| Formula | Symmetry | System | Functional | Remark | Calculated bandgap energy [eV] | observed |
|---|---|---|---|---|---|---|
| Sr2Cu2CdO2Se2 | I4/mmm, no. 139 | using the Sr2Cu2ZnO2Se2 cell parameters | GGA-PBEsol | - | 0.00 | - |
| In2N | R-3m, no. 166 | using the Sc2N cell parameters | rVV10 | - | 0.00 | - |
| L11 PtCu | R-3m, no. 166 | +1.5% (11-20) biaxial strain | HSE03 | - | 0.00 | - |
| GeF4 | I-43m | - | PBEsol+D3 | - | 5.17 | - |
| ordered RbAuSe0.5S1.5 | Amm2, no. 38 | - | r²SCAN | - | 1.29 | - |
| 2-manganese tetraphosphide | - | -2% (010) biaxial strain | DD-RSH-CAM | doubtful: the k-points may have missed a band edge, or a crossing of bands | 1.88 | unstrained MnP4 (monoclinic 8-layer (8L), C2/c): band gap = 0.28 eV (single crystal, thermal gap, twice the resistivity activation energy, resistivity vs temperature) |
| In2CO | R-3m, no. 166 | - | HSE | - | 0.00 | - |
| γ-TiAl | P4/mmm | - | BEEF-vdW | - | 0.00 | TiAl (phase not stated): band gap = 0 eV (metallic, no gap) |